Simulation summary

the gas-phase oxidative addition RhCp(CO) + SiHCl3 → RhH(SiCl3)Cp(CO) was studied in r2SCAN-D4//ωB97X-D3(BJ) (remark: the same calculation in ωB97M-V missed its lab check on transition metals' reaction enthalpies), where its reaction enthalpy ΔH_r (298 K) equals -249.2 kJ/mol.
the gas-phase reaction of RhCl3 with SiHCl3 giving the oxidative-addition product RhH(SiCl3)Cl3 was studied in CCSD(T)//ωB97X-D3(BJ) (remark: the same calculation in ωB97M-V missed its lab check on transition metals' reaction enthalpies; a ground state's spin is unsure; a species has a lower, rearranged form; the bond is only partly broken in the product), where its reaction enthalpy ΔH_r (298 K) equals -69.6 kJ/mol.